First-principles data

tarapacaite (K$_2$CrO$_4$) by r2SCAN shifted to the HSE06 gap -> refractive index for 589 nm light polarised parallel to the a-axis 1.90, n$_b$(589 nm) 1.88, c-axis refractive index at 589 nm 1.88 [measured: refractive index 1.722 (tarapacaite, α, orthorhombic, single crystal, at 589 nm)]
Ca$_3$Mn(SO$_4$)$_2$(OH)$_6$·3H$_2$O (space group P6$_3$/mmc, No. 194) by r2SCAN+U shifted to the HSE06 gap -> n$_{⊥c}$ (λ = 589 nm) 1.66, c-axis refractive index at 589 nm 1.69 [measured: Ca3Mn(SO4)2(OH)6(H2O)3 (despujolsite, P-62c): refractive index 1.656 (single crystal, at 589 nm, in the basal plane), refractive index 1.682 (single crystal, at 589 nm, along c)]
Ag$_2$ZnSiO$_4$ (space group Pc, No. 7) by r2SCAN shifted to the HSE06 gap -> n$_b$(589 nm) 1.99, refractive index at 589 nm for light polarized nearly perpendicular to the ab plane 1.99, n(589 nm) at 7° from the a axis 2.00
C$_{12}$H$_{13}$NO$_3$S (space group P2$_1$, No. 4) by r2SCAN+rVV10 shifted to the HSE06 gap -> n(589 nm) at 22° from the a axis 1.71, n$_b$(589 nm) 1.74, index of refraction at 589 nm for light polarized 18° from the c-axis 1.79
AuRu(SO4)2 (space group P-1) by r2SCAN shifted to the HSE06 gap -> refractive index for 589 nm light polarised at an angle of 38° to the b-axis 1.83, index of refraction at 589 nm for light polarized 30° from the c-axis 1.93, n(589 nm) at 51° from the a axis 2.05
USb$_2$O$_6$ (space group C2/m, No. 12) by r2SCAN+rVV10 shifted to the HSE06 gap -> index of refraction at 589 nm for light polarized 23° from the c-axis 2.21, n(589 nm) at 37° from the a axis 2.30, n$_b$(589 nm) 2.36
C$_{28}$H$_{36}$S$_2$ (space group P-1, No. 2) by r2SCAN+rVV10 shifted to the HSE06 gap -> refractive index for 589 nm light polarised at an angle of 40° to the b-axis 1.61, index of refraction at 589 nm for light polarized 16° from the c-axis 1.93, n(589 nm) at 46° from the a axis 2.13
Cs$_2$ThW$_3$O$_{12}$ (space group R-3m, No. 166) by r2SCAN shifted to the HSE06 gap + spin-orbit coupling -> n$_{⊥c}$ (λ = 589 nm) 2.18, c-axis refractive index at 589 nm 2.24
K$_3$PtH$_5$ (space group P4/mbm, No. 127) by r2SCAN shifted to the HSE06 gap -> n$_{⊥c}$ (λ = 589 nm) 1.83, c-axis refractive index at 589 nm 1.84
RbCO2F (space group P21/m) by r2SCAN shifted to the HSE06 gap -> index of refraction at 589 nm for light polarized 19° from the c-axis 1.35, n(589 nm) at 36° from the a axis 1.45, n$_b$(589 nm) 1.53
Zn$_2$Ge$_2$As$_3$P (space group C2, No. 5) by r2SCAN shifted to the HSE06 gap -> refractive index at 589 nm for light polarized nearly perpendicular to the ab plane 4.12, n$_b$(589 nm) 4.12, n(589 nm) at 3° from the a axis 4.25
Li$_2$(OH)At (space group Pnma, No. 62) by r2SCAN shifted to the HSE06 gap -> refractive index for 589 nm light polarised parallel to the a-axis 1.80, n$_b$(589 nm) 1.79, c-axis refractive index at 589 nm 1.85
K$_3$La$_2$YSe$_6$ (space group C2/m, No. 12) by r2SCAN+rVV10 shifted to the HSE06 gap -> n(589 nm, E ⊥ ab) 2.28, n$_b$(589 nm) 2.45, refractive index for 589 nm light polarised parallel to the a-axis 2.45
Pb2CdUO8 (space group Cmmm) by r2SCAN shifted to the HSE06 gap -> refractive index for 589 nm light polarised parallel to the a-axis 2.33, n$_b$(589 nm) 2.25, c-axis refractive index at 589 nm 2.43
La$_8$O$_8$Te$_3$Se (space group P4/mmm, No. 123) by r2SCAN shifted to the HSE06 gap -> n$_{⊥c}$ (λ = 589 nm) 2.65, c-axis refractive index at 589 nm 2.45
MgGa$_2$SiN$_4$ (space group I-42m, No. 121) by r2SCAN shifted to the HSE06 gap -> n$_{⊥c}$ (λ = 589 nm) 2.15, c-axis refractive index at 589 nm 2.17
Ca$_4$Fe$_9$O$_{17}$ (space group P1, No. 1) by r2SCAN+U shifted to the HSE06 gap -> n(589 nm) at 6° from the a axis 2.18, refractive index at 589 nm for light polarized nearly perpendicular to the ab plane 2.26, refractive index for 589 nm light polarised at an angle of 29° to the b-axis 2.45
CrNbO$_4$ (space group C2/m, No. 12) by r2SCAN+U shifted to the HSE06 gap -> index of refraction at 589 nm for light polarized 5° from the c-axis 2.11, n(589 nm) at 40° from the a axis 2.25, refractive index for 589 nm light polarised at an angle of 30° to the b-axis 2.26
Sr2V2O7 (space group Cmc21) by r2SCAN shifted to the HSE06 gap -> refractive index for 589 nm light polarised parallel to the a-axis 2.43, n$_b$(589 nm) 2.31, c-axis refractive index at 589 nm 2.31
monoclinic Na₂Cr₂US₆ (space group C2/m) by r2SCAN shifted to the HSE06 gap -> n(589 nm, E ⊥ ab) 2.28, n$_b$(589 nm) 2.75, refractive index for 589 nm light polarised parallel to the a-axis 2.93
LiInSiF6 (space group P312) by r2SCAN shifted to the HSE06 gap -> n$_{⊥c}$ (λ = 589 nm) 1.60, c-axis refractive index at 589 nm 1.55
Ag3NSeO3 (space group R3c) by r2SCAN shifted to the HSE06 gap -> n$_{⊥c}$ (λ = 589 nm) 2.35, c-axis refractive index at 589 nm 2.32
NaNi$_2$S$_3$ (space group P-3m1, No. 164) by r2SCAN shifted to the HSE06 gap -> n$_{⊥c}$ (λ = 589 nm) 4.03, c-axis refractive index at 589 nm 3.37
Cu$_2$Pd$_3$O$_8$ (space group C2/m, No. 12) by r2SCAN shifted to the HSE06 gap -> n(589 nm) at 14° from the a axis 3.11, index of refraction at 589 nm for light polarized 25° from the c-axis 3.35, n$_b$(589 nm) 3.48
CaBi$_6$O$_4$(PO$_4$)$_4$ (space group P-1, No. 2) by r2SCAN shifted to the HSE06 gap -> refractive index for 589 nm light polarised at an angle of 31° to the b-axis 2.03, n(589 nm) at 53° from the a axis 2.08, refractive index at 589 nm for light polarized nearly perpendicular to the ab plane 2.08
BaSn$_2$S$_4$ (space group Pnma, No. 62) by r2SCAN+rVV10 shifted to the HSE06 gap -> refractive index for 589 nm light polarised parallel to the a-axis 2.57, n$_b$(589 nm) 2.70, c-axis refractive index at 589 nm 2.69
MnCrO$_3$ (space group P-1, No. 2) by r2SCAN+U shifted to the HSE06 gap -> refractive index for 589 nm light polarised at an angle of 52° to the b-axis 2.23, n(589 nm) at 18° from the a axis 2.60, index of refraction at 589 nm for light polarized 5° from the c-axis 2.62
Cu$_2$FeGeS$_4$ (space group I-4, No. 82) by r2SCAN shifted to the HSE06 gap -> n$_{⊥c}$ (λ = 589 nm) 3.41, c-axis refractive index at 589 nm 3.26
Na$_2$TiO$_3$ (space group C2/c, No. 15) by r2SCAN shifted to the HSE06 gap -> n (λ = 589 nm, E nearly ⊥ bc) 1.72, index of refraction at 589 nm for light polarized 9° from the c-axis 1.83, n$_b$(589 nm) 1.85
FeTiSbO$_6$ (space group P4$_2$nm, No. 102) by r2SCAN+U shifted to the HSE06 gap -> n$_{⊥c}$ (λ = 589 nm) 2.24, c-axis refractive index at 589 nm 2.37
In2ClF (space group P21/m) by r2SCAN+rVV10 shifted to the HSE06 gap -> n(589 nm) at 27° from the a axis 2.76, index of refraction at 589 nm for light polarized 23° from the c-axis 3.31, n$_b$(589 nm) 4.00
C$_{14}$H$_{18}$O$_{10}$S$_2$ (space group P-1, No. 2) by r2SCAN+rVV10 shifted to the HSE06 gap -> refractive index for 589 nm light polarised at an angle of 54° to the b-axis 1.57, refractive index for 589 nm light polarised at an angle of 37° to the b-axis 1.75, index of refraction at 589 nm for light polarized 36° from the c-axis 1.79